compound & case & theory & remark & TS energy shift, covered minus clean surface, gas-referenced [eV] \\
\hline
reaction Ru(cymene)(chd)* → Ru(cyclo[C(CH(CH3)2)CHCHC(CH2)CHCH])(chd)* + H* on Ru(0001) precovered with 5.7 NH per nm² & 1.59 nm² cell, chd: 1,3-cyclohexadiene, cymene: p-cymene & optB88-vdW//rev-vdW-DF2 & the same calculation in rev-vdW-DF2 missed its lab check on clean surfaces' barriers; it binds differently on the clean surface & 0.89 \\
H-H bond scission in adsorbed H$_{2}$ to give 2 H* on Rh(111) precovered by 7.9 O nm⁻² & 1.01 nm² cell & rev-vdW-DF2 & this method missed its lab check on clean surfaces' barriers; the layer rearranges into a higher form than its reference, and a lower one may exist; the search may have missed a lower arrangement of the layer; getting through the layer probably has a higher barrier; it binds differently on the clean surface & 0.61 \\
SiF$_{4}$(a) → SiF$_{3}$(a) + F(a) on the Mo(110) surface with a preadsorbed silicon density of 14.3 atoms/nm² & 1.12 nm² cell & RPBE//rev-vdW-DF2 & the clean surface's value is doubtful; it binds differently on the clean surface & 0.73 \\
the reaction Ni(CO)4* → Ni(CO)3* + CO* on Ni/Si-terminated NiSi(111) precovered with 2.6 H per nm² & 1.16 nm² cell & optB88-vdW//rev-vdW-DF2 & the same calculation in rev-vdW-DF2 missed its lab check on clean surfaces' barriers; only an estimate, as no saddle converged; the clean surface's value is doubtful & 0.02 \\